heavily Mn-doped 4H-SiC (P6_3mc) with 6.25% substitution on the Si sublattice (3.0×10²¹ cm⁻³), periodic array of neutral dopants, site beside 4 C (quasi-cubic), at the undoped r2SCAN lattice, site symmetry 3m, no spin-orbit coupling | LAK on r2SCAN geometries (remark: not checked against measurements; another form is close in energy, and other methods may prefer it) | theoretical mean position of the lowest impurity band in the majority spin channel within the gap above E_VBM 1.14 eV | theoretical lower band edge of the lowest impurity band in the majority-spin channel inside the gap, above the valence-band top 0.64 eV | theoretical upper edge of the lowest majority-spin in-gap impurity band above the VBM 1.72 eV | filling of the lowest majority-spin dopant-induced band inside the gap 94 % | Mn-projected weight of the lowest spin-majority gap impurity band 58 % | Mn-neighbor share of the lowest majority-spin in-gap impurity band 23 %